According to DFT-r2SCAN, ordered V3In0.5Ga0.5 (space group Pm-3) has a magnetic moment per atom of 0.0 μB per atom.

According to DFT-r2SCAN, As4BaHg2Mn4Sr2 (space group I4/mmm) has a magnetic moment per atom of 0.0 μB per atom.

At the DFT-PBEsol level, Ca3Co2LaN4Ni2 (space group Cmm2) (remark: the magnetic order is undecided) shows a magnetic moment per atom of 0.0 μB per atom.

At the r²SCAN+rVV10 level, AuCAs (space group Cmcm) shows a magnetic moment per atom of 0.0 μB per atom.

At the DFT-r2SCAN level, Zn2PN3 (space group P63mc) shows a magnetic moment per atom of 0.0 μB per atom.

According to DFT-r2SCAN, Nb2O5Ta (space group P-1) (remark: the magnetic order is undecided) has a magnetic moment per atom of 0.0 μB per atom.

At the DFT-r2SCAN level, BiO6RuSr (space group P312) shows a magnetic moment per atom of 0.0 μB per atom.

At the r²SCANh level, IrLiNdO6Pb (space group P21) (remark: 4f moments left out) shows a magnetic moment per atom of 0.0 μB per atom.

At the r²SCAN+rVV10 level, As3Fe2Ta (space group C2/m) shows a magnetic moment per atom of 0.8 μB per atom.

At the DFT-r2SCAN level, InGeO (space group C2/m) shows a magnetic moment per atom of 0.0 μB per atom.

According to r²SCAN+U, In3NiO6 (space group P21/c) has a magnetic moment per atom of 0.0 μB per atom.

According to r²SCAN+rVV10, As2Be4S (space group P-4m2) has a magnetic moment per atom of 0.0 μB per atom.

According to r²SCAN+U, Cu10Fe2NO25Sc11Zr (space group Pm) has a magnetic moment per atom of 0.0 μB per atom.

According to r²SCAN+rVV10, BeCN2 (space group I-42d) has a magnetic moment per atom of 0.0 μB per atom.

According to r²SCAN+rVV10, CPt3Te (space group R-3) has a magnetic moment per atom of 0.0 μB per atom.

According to r²SCAN+rVV10, CoGeS4 (space group R-3m) (remark: the magnetic order is undecided) has a magnetic moment per atom of 0.0 μB per atom.

At the DFT-r2SCAN level, Ca3RuO5 (space group P212121) shows a magnetic moment per atom of 0.0 μB per atom.

According to DFT-r2SCAN, Cd3IrO6 (space group P21/c) has a magnetic moment per atom of 0.0 μB per atom.

At the r²SCAN+rVV10 level, CsS10Sn4Y (space group P-1) shows a magnetic moment per atom of 0.0 μB per atom.

According to DFT-r2SCAN, GeNbO (space group P21/c) (remark: the magnetic order is undecided) has a magnetic moment per atom of 0.0 μB per atom.

At the DFT-r2SCAN level, Cu4Si3 (space group I4/mmm) shows a magnetic moment per atom of 0.0 μB per atom.

According to DFT-HSE06, CoLaO5Sr2 (space group Pna21) has a magnetic moment per atom of 0.0 μB per atom.

According to r²SCAN+U, FeMn2MoO6 (space group Pna21) has a magnetic moment per atom of 0.1 μB per atom.

At the DFT-r2SCAN level, Sr2IrSiSe6 (space group Cmmm) shows a magnetic moment per atom of 0.0 μB per atom.

At the r²SCAN+rVV10 level, NbTe5 (space group Cmcm) shows a magnetic moment per atom of 0.0 μB per atom.

At the DFT-r2SCAN level, B4MgN4O (space group P3m1) shows a magnetic moment per atom of 0.0 μB per atom.

According to DFT-r2SCAN, ZnFe2S4 (space group I-4) has a magnetic moment per atom of 0.0 μB per atom.

At the r²SCAN+U+rVV10 level, rhombohedral F3Sc (space group R-3c) shows a magnetic moment per atom of 0.0 μB per atom.

According to r²SCAN+rVV10, LaSbTe3 (space group Ama2) has a magnetic moment per atom of 0.0 μB per atom.

At the DFT-r2SCAN level, O3PbRe (space group Imma) shows a magnetic moment per atom of 0.0 μB per atom.

At the r²SCAN+U level, F6K2Ti (space group P-3m1) shows a magnetic moment per atom of 0.0 μB per atom.

At the r²SCAN+rVV10 level, Co2B2O3Se3 (space group P-3c1) shows a magnetic moment per atom of 0.0 μB per atom.